Simulation summary

When an F atom (bonded to Ta; accepting an H bond from O; one of 4 alike) of intact adsorbed TaF5 on TMS-functionalized α-cristobalite SiO2(101) with 2.4 O-TMS and 2.4 OH per nm² (θ = 0.61 nm⁻²) is calculated with r²SCAN ΔSCF on r²SCAN+rVV10 geometries (remark: not checked against measurements; one of several forms of this termination), the ΔBE F 1s vs. gaseous TaF5 reference averaged over 5 F atoms bonded to Ta is -2.46 eV, the ΔEIS(F 1s) relative to F bonded to Ta in gaseous TaF5, averaged over 5 such F atoms is -1.34 eV and the fluorine 1s shift, final-state (screening) part, relative to F bonded to Ta in gaseous TaF5, averaged over 5 such atoms is -1.12 eV.

We ran transition-state theory on RPBE//r²SCAN+rVV10 on the reaction AlMe2(OiPr) → AlMe(OiPr)* + Me* (dissociative adsorption) on clean Ta(110) (1.23 nm² surface cell) (remark: r2SCAN+rVV10 missed its lab check on barriers; a barrierless path may exist; a lower path may exist; the saddle may be that of another motion) and found that its log10 k_ads→TS (k in s⁻¹) at 100 °C is 11.4 and its log10 k_ads→TS (k in s⁻¹) at 200 °C is 11.7.

When an O atom (bonded to 1 H at 0.97 Å, 1 Ga at 1.95 Å, 1 Hf at 2.25 Å and 1 In at 2.29 Å; bonded to the added H; 2.0 Å into the amorphous InGa3Zn2O8 from the interface) at a Ga vacancy with added 3 H (charge 0; 2.5 Å into the amorphous InGa3Zn2O8 from the interface) in a stack of amorphous InGa3Zn2O8 with an amorphous HfO2 overlayer is calculated with HSE06 ΔSCF (remark: atoms' shifts narrowly missed their lab check; one small model of the interface), the defect-induced shift in the O 1s binding energy of the same atom is 1.14 eV.

When the band of the Si-N stretch of NH2 bonded to Si (mixed with the motion of the slab's own bonds; rock of NH2 bonded to Si; 5 modes per cell) at the reacting site after the step N-H* + HfI4 → N-HfI3* + HI on β-Si3N4(0001) (NH2: 6.0 nm⁻², NH: 6.0 nm⁻²) (cell area 1.5 nm²) is calculated with DFT-PBEsol (remark: the product may have lower forms), the average length of the stretching bonds is 1.728 Å.

We ran r²SCAN+rVV10//rev-vdW-DF2 on Al(C2H5)2I adsorbed on θ-CuAl2(101) (Al/Cu-terminated) (remark: the same calculation in rev-vdW-DF2 missed its lab check; a bond is so stretched that an adsorbate may be little more than its pieces) and found that its adsorption energy (negative values indicate binding) is -1.94 eV and its ΔE_form (ref. Al(s), CH4(g), HI(g), H2(g)) is 0.16 eV.

We ran ωB97M-V//ωB97X-D3(BJ) on the gas-phase dissociation Co(acac)(C2H4)⁺ → Co(acac) + C2H4⁺ (acac: acetylacetonato) (remark: not checked against measurements) and found that its E_diss at 0 K is 5.33 eV.

We ran rev-vdW-DF2 on the reaction SiH4* → SiH3* + H* on Mo(321) precovered with 10.8 F per nm² (1.11 nm² cell) (remark: this method missed its lab check on clean surfaces' barriers; the saddle has no imaginary mode on a rigid slab; the layer rearranges into a higher form than its reference, and a lower one may exist; the clean surface's value is doubtful) and found that its ΔEa,app (covered − clean), with gas-phase reference states is 1.51 eV.

When a free-standing (010) slab, 0.69 nm thick, of PdSi [Pnma, No. 62] (thickness of 4 atomic planes) is calculated with DFT-r2SCAN, the density of states at the Fermi level is 0.288 states/(eV atom).

When the etch reaction SrF2(s) + 2 CH3COOH(g) → Sr(CH3COO)2(g) + 2 HF(g) of bulk solid phase of SrF2 [Fm-3m] is calculated with RPBE//r²SCAN+rVV10 (remark: only r2SCAN+rVV10 has a lab check's verdict), the ΔE_overall per atom removed is 2.84 eV.

We ran r²SCAN+rVV10 on the reaction C=C + HBr → C(Br)-CH of one molecule with one C=C bond in a-C:H with a hydrogen content of 36 at.% (simulation cell C96H54) (at one 1.34 Å bond picked for a low transition state, with the attacked C bonded to 3 C, and the double bond's other C to 1 H and 2 C at angles of 119° and 126° to the bond, with the molecule beside it, before it reacts) (remark: the glass is a bond-switching model) and found that its distance from the attacked C to the double bond's other C is 1.34 Å, its C···Br separation of the attacked centre and the guest molecule's Br is 3.08 Å, its r(Br_mol···H_transferred) is 1.45 Å and its distance from the double bond's other C to the transferred H is 4.41 Å.

When the oxidative addition reaction Ir(CH2CHCH2)(CO)2 + SiH4 → IrH(CH2CHCH2)(SiH3)(CO)2 in the gas phase is calculated with PBE0-D3(BJ)//ωB97X-D3(BJ) (remark: the same calculation in ωB97M-V missed its lab check on activation energies), the ΔH‡ (298 K, singlet path, vs. separated reactants) is -3.4 kJ mol⁻¹.

When Be on C's site in C [Fd-3m] (charge +1, 3 unpaired electrons, no free-carrier scattering, 1e20 defects/cm³) is calculated with PBEsol (partly with r²SCAN force constants) + T-matrix and Boltzmann transport (remark: the same calculation in r2SCAN missed its lab check on dopants that give free carriers; leaves out scattering by the defect's spin or reorientation; from a small supercell, whose images affect the defect strongly), the defect contribution to the mean phonon scattering rate at 4 THz is 0.30 ns⁻¹, the defect contribution to the mean phonon scattering rate at 6 THz is 1.5 ns⁻¹, the defect contribution to the mean phonon scattering rate at 8 THz is 5.1 ns⁻¹, the defect contribution to the mean phonon scattering rate at 12 THz is 33 ns⁻¹, the defect contribution to the mean phonon scattering rate at 16 THz is 160 ns⁻¹ and the defect contribution to the mean phonon scattering rate at 24 THz is 96 ns⁻¹.

When N on O's site next to N on O's site in cubic Y2O3 [Ia-3] (charge +3, spin 1/2, about C1 symmetry, nucleus: N with 1 N at 1.18 Å and 3 Y at 2.42 to 2.78 Å, part of the defect, 1.18 Å from the atom with the most spin) is calculated with r²SCAN on HSE06 geometries, the quadrupolar coupling constant CQ for nitrogen-14 is 4.96 MHz and the net unpaired spin inside the atomic Voronoi polyhedron is 0.422 electrons.

We ran optB88-vdW//rev-vdW-DF2 on the reaction H2* + Cl* → HCl* + H* on Si-terminated C54-TiSi2(111) precovered with 10.3 Cl per nm² (surface cell area 1.36 nm²) (remark: not checked against measurements; the surface itself rearranges; the layer rearranges into a lower form than its reference; an adsorbed state may be short-lived; the layer has a lower arrangement that the search missed; may include a further rebuilding of the surface) and found that its ΔEr (each adsorbed species calculated separately) is 0.28 eV.

We ran DFT-r2SCAN on a Zn atom (neighbours O at 1.88, 1.93, 2.04 and 2.09 Å; nearest metal Ga at 2.93 Å; 2.67 Å from the defect) at an O vacancy (charge +2; the missing O was bonded to 2 Ga and 1 Zn; nearest metals Ga at 2.0 Å, Ga at 2.3 Å, Ga at 2.6 Å, Zn at 2.7 Å and In at 3.4 Å) in a-InGaZnO (In:Ga:Zn = 1:4:1) (remark: not checked against measurements; a learned potential made the glass; includes a lasting rearrangement of the glass; without the cell's charged background, about 0.2 eV higher per unit of positive charge; with the core hole its sign may differ) and found that its ΔEB(Zn 1s, initial state) with respect to the pristine-film Zn average is 0.31 eV and its Zn 1s BE shift (initial state only, same atom, defective minus pristine) is 0.62 eV.

We ran RPBE//rev-vdW-DF2 on the reaction cyclo[CCCCHCH]* → CCHCHCC* on Al-terminated D023-ZrAl3(110) and found that its activation energy from the adsorbed reactant is 0.90 eV.

We ran CCSD(T)//ωB97X-D3(BJ) on the gas-phase protolysis SnClI + HI → SnI2 + HCl and found that its 298 K reaction enthalpy is -18.2 kJ mol⁻¹.

We ran DFT-HSE06 on S_Ge–N_Ge in diamond-cubic Ge (most stable geometry for each charge state) and found that its variation in defect formation energy with Fermi level at the top of the valence band, charge state +1, isotropic volume change of -1.5% is -136 meV, its variation in defect formation energy with Fermi level at the top of the valence band, charge state +1, isotropic volume change of +1.5% is 127 meV, its ΔEf at -2% biaxial strain in the (001) plane, lowest-energy defect orientation, q = +1, EF = E_VBM is -168 meV, its ΔEf at +2% biaxial strain in the (001) plane, lowest-energy defect orientation, q = +1, EF = E_VBM is 370 meV, its formation enthalpy change of the defect in charge state +1 with uniaxial loading along [110] to -1% strain, preferred orientation, Fermi energy at the valence-band edge is -72 meV and its formation enthalpy change of the defect in charge state +1 with uniaxial loading along [110] to +1% strain, preferred orientation, Fermi energy at the valence-band edge is 16 meV.

When hydrogen interstitial (H_i) in amorphous In-Hf oxide with In:Hf = 5:1 (defect charge +1, hydroxyl bridging Hf and In via its O, with bonds of 2.04 and 2.14 Å respectively, H to next O 1.44 Å) is calculated with DFT-r2SCAN (remark: a learned potential made the glass; this method's wavenumbers just missed their lab check), the harmonic O–H bond-stretching wavenumber is 2650 cm⁻¹, the d(O–H) is 1.015 Å and the Bader charge of the hydrogen atom is 0.63 e.

When the splitting of surface-bound Ta(NH3)F5 into surface-bound TaF5 and NH3 on the nitrogen-terminated (10-11) face of the epsilon phase of TaN is calculated with harmonic transition-state theory on r²SCAN+rVV10//rev-vdW-DF2 (remark: the same calculation in rev-vdW-DF2 missed its lab check on barriers), the decadic logarithm of the forward rate coefficient in s⁻¹ at 200 °C is 5.1, the decadic logarithm of the forward rate coefficient in s⁻¹ at 300 °C is 6.8, the decadic logarithm of the forward rate coefficient in s⁻¹ at 400 °C is 8.0 and the common logarithm of the rate constant of the back reaction in s⁻¹ per site, at 300 °C and unit coverages is 1.6.

When an O atom (neighbours Ga at 1.90 Å (which has 5 O), In at 2.10 Å (4 O), In at 2.25 Å (6 O); 2.46 Å from the defect) at an O vacancy with one H 4.1 Å away (charge -1; as H on metal; the missing O was bonded to 1 In and 2 Ga; the metals nearest to the vacant site are In at 1.6 Å, In at 1.6 Å, In at 2.9 Å, In at 3.2 Å and Ga at 3.5 Å) in amorphous InGaO_x (In/Ga = 2/1) is calculated with r²SCAN ΔSCF (remark: not checked against measurements; a learned potential made the glass; metals trap two of the electrons, and in HSE06 such forms are almost never as stable as charge +1; without the cell's charged background, about 0.2 eV higher per unit of positive charge), the O 1s core-level binding energy shift relative to the O average in the defect-free film is -1.11 eV.

We ran HISS on Si_Hf–Si_Hf in baddeleyite-type HfO2 (total magnetization (μB): 1 for q = +1, 0 for q = 0) and found that its configuration-coordinate difference ΔQ between the q = +1 and q = 0 equilibrium geometries is 3.77 amu^½ Å and its largest atom displacement on changing charge state, +1/0 is 0.27 Å.

We ran HSE06 (partly with r²SCAN force constants) + T-matrix on a P_O center in beta-Ga2O3 (-1 charged defect at the triply coordinated O position with two Ga neighbors on tetrahedral sites, P shifts off-site during optimization) (remark: not checked against measurements; the defect's scattering is probably a little low; a charged defect's resonance can depend on the cell's size) and found that its first (lowest) phonon-scattering resonance frequency, from phase shifts, whether sharp or broad is 2.7 THz.

We ran r²SCAN+rVV10 on the clean TiC(100) surface with an adsorbed In_3 cluster (putative global minimum, unreacted with the surface) (remark: this method missed its lab check) and found that its Eb/n relative to isolated adatoms (positive = attractive) is 0.20 eV, its energy to remove one atom from the cluster as an isolated adatom is 0.52 eV and its E_bind per atom, free-atom reference (positive = stable) is 2.50 eV.

When a Ga atom (bonded to 4 O and 1 H; to 4 O without the defect; 1.76 Å from the defect) at an O vacancy with one H 2.2 Å away (charge -1; as H on metal; the missing O was bonded to 2 Ga and 1 Zn; the metals nearest to the vacant site are Ga at 1.4 Å, Ga at 1.6 Å, Zn at 2.4 Å, Ga at 2.7 Å and Zn at 3.1 Å) in amorphous GaZnO_x (Ga/Zn = 5/1) is calculated with HSE06 on r²SCAN geometries (remark: such values missed their lab check; a learned potential made the glass; metals trap two of the electrons), the gallium-71 quadrupolar coupling C_Q is 25.0 MHz.

When a Tc_In center in zinc-blende InP (most stable geometry for each charge state) is calculated with DD-r²SCAN, the double donor level (+/2+) above Ev is 0.12 eV, the rate of change with pressure of ET − EV for the (+2/+1) level is -30 meV/GPa and the d(EC − ET)/dp, +2/+1 level is 118 meV/GPa.

We ran DFT-PBEsol on Co substituting for Cu at the coincidence interface of Al-terminated θ-CuAl2(001) with N-terminated WC-type TaN(0001) (one solute atom per 1.08 nm², matched at 3:15 surface cells, rotated by 15°, TaN strained by 0.1% and -3.7%) (remark: the same calculation in r2SCAN missed its lab check; an idealized interface, with no sites tried inside the TaN; the fracture surfaces are metastable; the conductor would break within itself first) and found that its change in ideal work of separation per segregant atom, Rice-Wang thermodynamic model, segregant on the CuAl2 fracture surface (negative if embrittling) is -0.26 eV.

We ran DFT-HSE06 on an Al atom (bonded to 4 O at 1.70 to 1.94 Å; 3.1 Å from the defect's centre; 0.3 Å into the amorphous InGaZn4O7 from the interface) at an O vacancy (charge +2; 1.0 Å into the amorphous InGaZn4O7 from the interface) in a stack of amorphous InGaZn4O7 with an amorphous Al2O3 overlayer (remark: one small model of the interface; includes a wider rearrangement of the stack) and found that its ground-state intrinsic atomic orbital (IAO) charge on the aluminum atom is 1.32 e.

We ran DFT-HSE06 on Pt_Si–As_Si in diamond cubic Si (most stable geometry for each charge state) (remark: the spin is unsure) and found that its P_min (q = -1, EF at VBM), lowest principal value of the elastic dipole tensor Pij (P > 0 for expansion) is -10.1 eV, its elastic dipole tensor, middle principal component, q = -1, EF at VBM, positive if the defect expands the lattice is 4.7 eV and its maximum principal elastic dipole, charge -1, EF − E_VBM = 0 (positive for expansion) is 6.0 eV.

When a surface O atom (bonded to Ga and In, and to Zn of the adsorbate; 0.4 Å below the adsorbate-free surface's top heavy atom; one of 2 alike) beside the adsorbed product of the step O-H* + O-ZnEt* → (O)2Zn* + C2H6 (earlier: ZnEt2 binds at O-H and loses Et as C2H6) on a-InGaZnO4 (6.9 OH/nm²) (θ = 0.86 nm⁻²) is calculated with r²SCAN ΔSCF on r²SCAN+rVV10 geometries (remark: its lab check passed, but had no case like this; one small patch, and a learned potential made the glass; the surface is metastable, as it has a lower form; the product may have lower forms), the O 1s binding energy (referenced to the vacuum level of the adsorbate-free surface, calibrated to one measured line) is 534.96 eV, the O 1s binding energy shift relative to the substrate peak is 0.41 eV, the O 1s initial-state shift vs. the substrate line is 0.15 eV and the relaxation contribution to the O 1s chemical shift with respect to the substrate peak is 0.26 eV.

When the homogeneous gas-phase protolytic reaction between CoCl2 and CH3OH producing Co(CH3O)Cl and HCl is calculated with CCSD(T)//ωB97X-D3(BJ) (remark: the same calculation in ωB97M-V missed its lab check on transition metals' reaction enthalpies; a large T1 diagnostic), the 298 K reaction enthalpy is 59.4 kJ mol⁻¹.

When aqueous Si-N bond scission in Si(NH2)F2-N(SiH3)2 (a cluster representing silicon nitride) by H3PO4 in the presence of H3O⁺ (reactants plus 3 explicit H2O, preformed etchant complex conc. 1 M, associative mechanism) is calculated with ωB97M-V/C-PCM//B3LYP-D4 (remark: this method missed its lab check), the G_rel of the reactant complex (RC) at 25 °C, with the infinitely separated reactants set to zero is 16.9 kJ mol⁻¹, the ΔG of the first intermediate (adduct) vs. separated reactants at 25 °C is -14.2 kJ mol⁻¹, the free energy of the second transition state (formation of the Si–O bond) relative to the isolated reactants at 25 °C is -8.9 kJ mol⁻¹, the G(INT2, adduct) − G(separated reactants) at 25 °C is -23.9 kJ mol⁻¹, the ΔG(separated reactants → H-transfer TS3) at 25 °C is 6.4 kJ mol⁻¹ and the G(INT3, adduct) − G(separated reactants) at 25 °C is -42.7 kJ mol⁻¹.